DFT results

PBEsol+DMFT gives VPtTe4 [P-3m1] a largest lasting magnetic moment of any d shell in the paramagnetic regime of 2.067 μB and a max. instantaneous d moment of 2.571 μB.

PBEsol+DMFT gives V$_2$PtS$_2$Se$_4$ [P3m1] a largest lasting magnetic moment of any d shell in the paramagnetic regime of 1.081 μB, a max. instantaneous d moment of 2.033 μB and a quasiparticle mass enhancement factor m*/m$_b$ of 1.898.

PBEsol+DMFT predicts that Zr$_4$RuAlN$_2$ [P$\bar{6}$m2] has a largest lasting magnetic moment of any d shell in the paramagnetic regime of 0.082 μB, a max. instantaneous d moment of 1.514 μB and a quasiparticle mass enhancement factor m*/m$_b$ of 1.045.

PBEsol+DMFT gives RhCo3Pt2 [P2/m] a largest lasting magnetic moment of any d shell in the paramagnetic regime of 1.097 μB, a max. instantaneous d moment of 1.760 μB and a quasiparticle mass enhancement factor m*/m$_b$ of 2.343.

PBEsol+DMFT gives YVN$_2$ [P6$_3$/mmc] a largest lasting magnetic moment of any d shell in the paramagnetic regime of 0.065 μB and a max. instantaneous d moment of 1.713 μB.

PBEsol+DMFT gives SrFeRhP$_2$ [I$\bar{4}$m2] a largest lasting magnetic moment of any d shell in the paramagnetic regime of 0.219 μB, a max. instantaneous d moment of 1.737 μB and a quasiparticle mass enhancement factor m*/m$_b$ of 1.211.

PBEsol+DMFT predicts that ScPdIn5 [P4/mmm] has a largest lasting magnetic moment of any d shell in the paramagnetic regime of 0.011 μB, a max. instantaneous d moment of 0.699 μB and a quasiparticle mass enhancement factor m*/m$_b$ of 1.003.

PBEsol+DMFT gives CaNiSe$_2$ [Cmcm] a largest lasting magnetic moment of any d shell in the paramagnetic regime of 0.204 μB, a max. instantaneous d moment of 0.967 μB and a quasiparticle mass enhancement factor m*/m$_b$ of 1.541.

PBEsol+DMFT gives VW$_3$CN$_3$ [Amm2] a largest lasting magnetic moment of any d shell in the paramagnetic regime of 0.149 μB, a max. instantaneous d moment of 1.718 μB and a quasiparticle mass enhancement factor m*/m$_b$ of 1.088.

PBEsol+DMFT predicts that Ba$_4$ZnCuO$_6$ [C2/m] has a largest lasting magnetic moment of any d shell in the paramagnetic regime of 0.776 μB and a max. instantaneous d moment of 0.916 μB.

PBEsol+DMFT gives HfV$_2$S$_4$Se$_2$ [P$\bar{3}$m1] (fixed TiV$_2$S$_4$Se$_2$ cell) a largest lasting magnetic moment of any d shell in the paramagnetic regime of 0.673 μB, a max. instantaneous d moment of 1.915 μB and a quasiparticle mass enhancement factor m*/m$_b$ of 1.641.

PBEsol+DMFT gives VCr3S6 [R-3] (remark: not the ground state) a largest lasting magnetic moment of any d shell in the paramagnetic regime of 3.064 μB and a max. instantaneous d moment of 3.284 μB.

PBEsol+DMFT predicts that Ti$_2$Si [P6$_3$/mmc] has a largest lasting magnetic moment of any d shell in the paramagnetic regime of 0.128 μB and a max. instantaneous d moment of 1.648 μB.

PBEsol+DMFT predicts that In$_2$CoNiSb$_2$ [R3m] has a largest lasting magnetic moment of any d shell in the paramagnetic regime of 0.119 μB, a max. instantaneous d moment of 1.351 μB and a quasiparticle mass enhancement factor m*/m$_b$ of 1.235.

PBEsol+DMFT predicts that CuNb$_2$Sb$_3$ [P$\bar{4}$m2] (+0.75% [001] uniaxial strain) has a largest lasting magnetic moment of any d shell in the paramagnetic regime of 0.194 μB, a max. instantaneous d moment of 1.769 μB and a quasiparticle mass enhancement factor m*/m$_b$ of 1.139.

PBEsol+DMFT predicts that YV$_2$Ga$_2$ [I4/mmm] (under 5 GPa pressure) has a largest lasting magnetic moment of any d shell in the paramagnetic regime of 0.545 μB, a max. instantaneous d moment of 2.003 μB and a quasiparticle mass enhancement factor m*/m$_b$ of 1.488.